LDA predicts that CuInTe₂(1 1 0) in I4̄2d (t_film = 8.7 Å) has a surface energy σ of 0.5 J/m².

MS2 predicts that the neutral aluminum vacancy (next to 3 N and 1 P) in Al₃NP₂ in P3m1 (24-atom supercell, elemental reference states) (remark: doubtful: it includes the strain energy of another functional's geometry) has an E_f of 4.6 eV.

BLYP gives the (111) surface of LuIn3 in Pm-3m (5.2 Å film) (remark: doubtful) a density of states within about 0.2 eV of the Fermi energy of 0.798 states/eV per atom.

PBE gives Sn₄GeSeTe₄(112̄0) in R3m (t_film = 4.4 Å) an average nearest-neighbor distance of 2.869 Å, a z_max − z_min of the slab's atomic positions of 2.264 Å and a shortest interatomic contact of 2.568 Å.

MACE-MPA-0+D3(BJ) (machine-learned potential) gives the (110) surface of ZrPdSn in F-43m (4.5 Å film) a surface energy σ of 1.8 J/m².

GFN1-xTB (tight binding) gives wurtzite AgBr a calculated largest gap near E_F of 2.613 eV and a calculated energy gap between occupied and unoccupied states of 2.613 eV. When AgBr (Fm-3m) is measured, the band gap is 2.7 eV (indirect).

PBEsol predicts that Cd₄HgSSe₄(112̄0) in R3m (t_film = 4.3 Å) has an E_vac − E_CBM of 3.9 eV.

PBEsol gives LaTaN₂O(1 1 0) in Fmmm (t_film = 8.4 Å) a surface energy σ of 1.3 J/m².

PBE gives B2 YCu(1 1 0) (t_film = 14.7 Å) a work function of 3.2 eV.

LAK predicts that a neutral magnesium-on-silicon antisite in chalcopyrite MgSiAs₂ (supercell size: 32 atoms) has a maximum site-projected spin moment of 0.150 μ_B.

HSE06 gives the (001) surface of PdP2 in C2/c (9.9 Å film) a calculated band-gap energy of 0.0 eV. As measured, bulk PdP2 (C2/c) has a band gap of 0.65 eV.

PBEsol predicts that MgCdZn₃S₅(112̄0) in R3m (t_film = 5.8 Å) has a calculated band-gap energy of 2.5 eV.